{"compound": "ferroelectric orthorhombic hafnium(IV) oxide", "system": "O vacancy defect (Vac_O), charge -1, spin 1/2, on the O site with 4 Hf at a mean 2.18 Å, about C1 symmetry, nucleus: Hf with 6 O at 2.04 to 2.23 Å, 3.38 Å from the atom with the most spin", "method": "DD-PBE0 on HSE06 geometries", "remark": "the electron may be partly the host's own", "net spin within the atom's Voronoi cell [electrons]": 0.124}
{"compound": "diamond cubic elemental silicon", "space_group": "Fd-3m", "system": "Al–Cr complex (Al_Si–Cr_i), charge 0, spin 5/2, about C3v symmetry, nucleus: Cr with 9 Si at 2.50 to 2.77 Å and 1 Al at 2.51 Å, part of the defect and with the most spin", "method": "DD-PBE0 on HSE06 geometries", "net spin within the atom's Voronoi cell [electrons]": 3.686}
{"compound": "α-quartz silicon(IV) oxide", "space_group": "P3_221", "system": "Si-site Ga (Ga_Si), charge +1, spin 1, about C1 symmetry, nucleus: Si with 4 O at 1.58 to 1.69 Å, 1.69 Å from the atom with the most spin, the higher in isotropic coupling's size of 2 such", "method": "PBEsol on HSE06 geometries", "remark": "HSE06, which gave the structure, may spread the hole too far", "net spin within the atom's Voronoi cell [electrons]": -0.009}
{"compound": "HfZrO4", "space_group": "Pc", "system": "vacancy of O, polar orthorhombic phase, Hf and Zr in alternate (001) planes, charge +1, spin 1/2, on the O site with 1 Hf and 2 Zr at a mean 2.11 Å, about C1 symmetry, nucleus: Hf with 7 O at 2.04 to 2.27 Å, 6.48 Å from the atom with the most spin", "method": "HSE06", "net spin within the atom's Voronoi cell [electrons]": 0.004, "d contribution to the site's PAW-sphere spin magnetisation [electrons]": 0.003}
{"compound": "4H-SiC", "space_group": "P63mc", "system": "interstitial N next to interstitial O, 4H polytype, charge +2, spin 1/2, about Cs symmetry, nucleus: Si with 4 C at 1.86 to 1.97 Å, 2.81 Å from the atom with the most spin, mean of 2 alike", "method": "DD-PBE0 on HSE06 geometries", "net spin within the atom's Voronoi cell [electrons]": 0.042}
{"compound": "zircon-type hafnium(IV) silicate", "system": "Si-site B (B_Si), charge +1, spin 1, about C2v symmetry, nucleus: Hf with 8 O at 2.11 to 2.28 Å, 3.99 Å from the atom with the most spin", "method": "PBEsol on HSE06 geometries", "remark": "a lower, rearranged state exists; another electronic state than HSE06's", "net spin within the atom's Voronoi cell [electrons]": -0.005}
{"compound": "zinc-blende gallium monoarsenide", "space_group": "F-43m", "system": "As-site F (F_As), charge +1, spin 1/2, about Cs symmetry, nucleus: Ga with 4 As at 2.45 to 2.46 Å, 4.04 Å from the atom with the most spin, mean of 2 alike", "method": "DD-PBE0 on HSE06 geometries", "remark": "this charge is never the stable one", "net spin within the atom's Voronoi cell [electrons]": 0.022}
{"compound": "sinoite (disilicon dinitride oxide)", "system": "Si vacancy defect (Vac_Si), charge +1, spin 1/2, about C1 symmetry, nucleus: Si with 1 O at 1.62 Å and 3 N at 1.72 to 1.73 Å, 4.3 Å from the atom with the most spin", "method": "PBEsol on HSE06 geometries", "remark": "the state is in doubt", "net spin within the atom's Voronoi cell [electrons]": 0.000}
{"compound": "zinc-blende gallium monophosphide", "system": "Ga vacancy defect (Vac_Ga), charge 0, spin 3/2, about Td symmetry, nucleus: Ga with 4 P at 2.36 Å, 5.95 Å from the atom with the most spin, mean of 12 alike", "method": "HSE06", "net spin within the atom's Voronoi cell [electrons]": 0.000}
{"compound": "β-trisilicon tetranitride", "system": "C interstitial defect (C_i), charge -1, spin 1/2, about Cs symmetry, nucleus: Si with 5 N at 1.76 to 1.94 Å, 1.9 Å from the atom with the most spin", "method": "r²SCAN on HSE06 geometries", "net spin within the atom's Voronoi cell [electrons]": -0.009}
{"compound": "diamond-cubic germanium", "space_group": "Fd-3m", "system": "vacancy–O complex (Vac_Ge–O_i), at the measured lattice, charge -1, spin 1/2, about Cs symmetry, nucleus: Ge with 4 Ge at 2.47 to 2.55 Å, 2.55 Å from the atom with the most spin", "method": "HSE06", "remark": "probably depends on the cell's size; sensitive to the k-mesh", "net spin within the atom's Voronoi cell [electrons]": 0.051, "s-projected spin magnetization within the atom's PAW sphere [electrons]": 0.009, "l = 1 component of the spin population in the atom's PAW sphere [electrons]": 0.016, "d contribution to the site's PAW-sphere spin magnetisation [electrons]": 0.002}
{"compound": "tetragonal rutile tin(IV) oxide", "system": "Sn-site Si (Si_Sn), charge +1, spin 1/2, about C2v symmetry, nucleus: Sn with 6 O at 2.06 to 2.09 Å, 4.87 Å from the atom with the most spin, mean of 4 alike", "method": "DD-PBE0 on HSE06 geometries", "net spin within the atom's Voronoi cell [electrons]": 0.000}